GGA-PBEsol run on wurtzite ZnO, (0001) film at +1% biaxial strain, uniform polarization reversal through the layered hexagonal structure finished: c-axis spontaneous polarization, half the polarization change on switching = 81.5 μC/cm2
HSE06 run on silicon-I, defect pair of substitutional Ge and the Cr interstitial, net charge +1, spin state S = 5/2, defect symmetry ~C2v finished: total spin population on the Cr atoms = 3.98 electrons, total spin population on the Ge atoms = 0.05 electrons, total spin population on the Si atoms = 0.97 electrons
r2SCAN+rVV10//rev-vdW-DF2 run on reaction CpH* → (Cp)* + H* on Si-terminated PtSi(011) (axes b < a < c) (remark: the same calculation in rev-vdW-DF2 missed its lab check; a much lower path may exist) finished: reaction barrier measured from the adsorbed reactant = 1.56 eV, Ea,app (from the gas-phase reactant) = -1.02 eV
PBEsol on r2SCAN+rVV10 geometries run on rutile TiO2 with 2 Ce for Ti in 8 formula units, one quasi-random cell, stress-free, space group P1, the ideal rutile cell's axes a ≤ b (remark: this method missed its lab check; the rutile cell is partly reconstructed) finished: a-axis high-frequency permittivity ε∞ = 6.84, relative permittivity at optical frequencies for E ∥ b = 6.84, ε∞ (E ∥ c) = 8.15
r2SCAN+rVV10 run on initially bare diamond(100), with symmetric dimers (2×1), after adsorbing 11.9 H per nm², removal of one surface atom as CH4(g), 1.01 nm² cell (remark: not checked against measurements; an upper bound; r2SCAN+rVV10's magnetism here may be an artefact) finished: energy required for removal at the least strongly held site found, any ligands being taken from the surface = 8.87 eV
r2SCAN-D4//ωB97X-D3(BJ) run on gas-phase dissociative ionization e⁻ + SiMe3(NiPr2) → SiMe3 + NiPr2⁺ (rearranged) + 2 e⁻ (remark: not checked against measurements) finished: thermochemical threshold Eth(0 K) = 8.80 eV
PBE0-D3(BJ) run on gas-phase reaction InH3(NMe3) → InH3 + NMe3 (remark: this method missed its lab check) finished: bond dissociation enthalpy (BDE) at 298 K = 86.9 kJ mol⁻¹, entropy of reaction, ΔS_rxn (T = 298 K, P = 1 bar) = 142 J/(mol K)
BEEF-vdW on rev-vdW-DF2 geometries run on bare anatase TiO2(101), ordered monolayer of the thiol C18H38S (R-SH → RS* + H*, R = octadecyl, H* on a surface anion), 5.17 molecules per nm², 2 per cell (remark: this kind of calculation missed its lab check; such changes were mostly too negative; not every molecule is bonded to the surface; protons moved, so the layer isn't quite the equation's product) finished: ΔΦ (vacuum level shift, no band bending) = -1.41 eV
RPBE run on (10-12)[1-210] symmetric tilt grain boundary in hcp Ru, loaded normal to the GB at 0 K, lateral dimensions fixed, 32-site bicrystal, minimum width 2.7 Å, GB spacing 13 Å, 450 eV cutoff, strain relative to the clean bicrystal length, tension positive finished: normal stress under 16.5% tensile strain = 33.4 GPa, normal stress under 17.25% tensile strain = 33.4 GPa
r2SCAN+rVV10 run on free-standing (01-11) film of 6 cation layers cut from hexagonal (P-3m1) La2O3, Miller indices referred to a 3.9 × 3.9 × 6.1 Å cell, 2×1 surface cell, 5 H2O adsorbed per 55 Å² cell on each surface (remark: not checked against measurements) finished: energy relative to the bulk hexagonal (P-3m1) phase and free H2O at 0 K = -227.1 meV per cation
PBE0-D3(BJ)//ωB97X-D3(BJ) run on gas-phase dissociative ionization e⁻ + ZrCl3(OiPr) → ZrCl2(OiPr)⁺ + Cl + 2 e⁻ (remark: not checked against measurements) finished: thermochemical threshold Eth(0 K) = 11.92 eV
r2SCAN+rVV10 run on OH-terminated a-WO3 (4.1 OH/nm²) as a model for tungsten native oxide, reaction OH* + AcOH → OAc* + H2O (AcOH = acetic acid), 1.46 nm² supercell (remark: not checked against measurements; one patch of a glass that a learned potential made) finished: net reaction energy with reactants and products at infinite separation = -0.18 eV